Computed values

## Zr2Ni2In (P4/mbm)
r²SCAN results
bulk modulus K: 139 GPa

## Ag7CdCr8Hf8S32 (Fmm2)
r²SCAN results
bulk modulus K: 76 GPa

## Zr10Ga3Sb3 (P-62m)
r²SCAN results
bulk modulus K: 116 GPa

## Rb3InAs2 (Ibam)
r2SCAN+rVV10 results
bulk modulus K: 17 GPa